Computed values

Cu (Fm-3m), Mn solute atom at the (111) surface, stepped (557) surface, no reconstruction, close-packed A steps separated by 12.4 Å terraces, one topmost-layer Cu replaced by Mn every 7.6 Å along the bottom of the step | GGA-PBEsol | magnetic moment on the Mn atom 3.7 μ_B